Simulation summary

Ta-site Gd in alpha-Ta2C (site fraction 1/18) was studied in PBEsol, where its density of electronic states g(E) within roughly 0.4 eV on either side of the Fermi level equals 0.408 states/eV per atom, its spin polarization around the Fermi energy equals -3.85 %, its net magnetic moment of the simulation cell (spin only) equals 7.274 μB and its maximum spin magnetic moment on a single atom equals 6.784 μB.